Simulation summary

Crystal & Symmetry & Case & Method & Result \\
\hline
trigonal ordered LaAgSi$_{0.5}$Sn$_{0.5}$ & P3m1 & (11$\bar{2}$0) surface, film thickness 9.3 Å & SG4 & work function Φ 3.3 eV \\
Pb3SnSe3Te & P4mm & (110) surface, 15.7 Å film & SOGGA & electron affinity 3.9 eV \\